Calculated properties

Crystal	Space group	System	Theory	Result
HfMoSn	I4/mmm	-	BLYP	density of states within about 0.2 eV of the Fermi level 0.806 states/eV per atom
NiCu2	I4/mmm	-	r2SCAN	density of states within about 0.2 eV of the Fermi level 0.606 states/eV per atom; mean Fermi velocity 4.870 10⁵ m/s
Pd<sub>2</sub>PtAu	P4/mmm, no. 123	-	PBEsol+SOC	density of states within about 0.2 eV of the Fermi level 1.351 states/eV per atom; mean Fermi velocity 2.679 10⁵ m/s
TaTi<sub>3</sub>C<sub>2</sub>N<sub>2</sub>	I4/mmm, no. 139	-	mBEEF	density of states within about 0.2 eV of the Fermi level 0.336 states/eV per atom
Hf<sub>4</sub>AsGeN<sub>2</sub>	P-6m2, no. 187	-	HSE06	density of states within about 0.2 eV of the Fermi level 0.245 states/eV per atom
Zr<sub>2</sub>MoAu	Fm-3m, no. 225	+3% biaxial strain parallel to (001)	r2SCAN+D3(BJ)-ATM+SOC	density of states within about 0.2 eV of the Fermi level 0.814 states/eV per atom; mean Fermi velocity 3.700 10⁵ m/s; energy relative to the unstrained cell 20.30 meV/atom; mean in-plane stress, positive in tension 5.944 GPa
Zr<sub>3</sub>C<sub>2</sub>	C2/m, no. 12	fixed Ti<sub>3</sub>C<sub>2</sub> cell	r2SCAN	density of states within about 0.2 eV of the Fermi level 0.404 states/eV per atom
copper selenophosphate	P-43m, no. 215	-0.5% biaxial strain parallel to (001)	SCAN	density of states within about 0.2 eV of the Fermi level 0.302 states/eV per atom
α-titanium	-	+3.6% shear deformation between [0001] and [11-20]	BEEF-vdW	density of states within about 0.2 eV of the Fermi level 1.181 states/eV per atom; mean Fermi velocity 2.569 10⁵ m/s; energy relative to the unstrained cell 3.391 meV/atom; shear stress 1.616 GPa
Ta5Mo3	P4/mmm	-	r2SCAN	density of states within about 0.2 eV of the Fermi level 0.890 states/eV per atom
Ag<sub>2</sub>BC<sub>2</sub>	I4/mmm, no. 139	-	optB86b-vdW	density of states within about 0.2 eV of the Fermi level 0.370 states/eV per atom
VW<sub>2</sub>	I4/mmm, no. 139	+4.5% shear deformation between [001] and [110]	PBEsol	density of states within about 0.2 eV of the Fermi level 0.454 states/eV per atom; mean Fermi velocity 6.866 10⁵ m/s; energy relative to the unstrained cell 9.663 meV/atom; shear stress 4.565 GPa
ordered Sn<sub>0.5</sub>Ge<sub>0.25</sub>Si<sub>0.25</sub>	P3m1, no. 156	+0.75% biaxial strain parallel to (11-20)	HSE06	density of states within about 0.2 eV of the Fermi level 0.136 states/eV per atom
MoPdNi4	F-43m	-	r2SCAN+rVV10	density of states within about 0.2 eV of the Fermi level 0.870 states/eV per atom
ordered ZrS<sub>0.5</sub>SeTe<sub>0.5</sub>	Cm, no. 8	uniaxially strained by -1.5% along [010]	rev-vdW-DF2	density of states within about 0.2 eV of the Fermi level 0.146 states/eV per atom; energy relative to the unstrained cell 1.802 meV/atom; uniaxial stress, positive in tension -1.298 GPa
NbTaAl	Imma, no. 74	-	HSE06	density of states within about 0.2 eV of the Fermi level 0.505 states/eV per atom